K2LiAlCl6 (space group P-3m1) was studied in evGW0 from r2SCAN, where its minimum direct band gap (evGW0) equals 8.26 eV.
Within evGW0 from r2SCAN, monoclinic KBICl$_{3}$ (space group Cm) is found to have a minimum direct band gap (evGW0) of 7.77 eV.
Within evGW0 from r2SCAN, orthorhombic Li$_{2}$SiO$_{3}$ (space group C222$_{1}$) is found to have a minimum direct band gap (evGW0) of 9.71 eV.
In experiments on CaS (Fm-3m), the smallest direct gap is 5.3 eV. rock-salt CaS (space group Fm-3m) was studied in evGW0 from r2SCAN, where its minimum direct band gap (evGW0) equals 5.67 eV.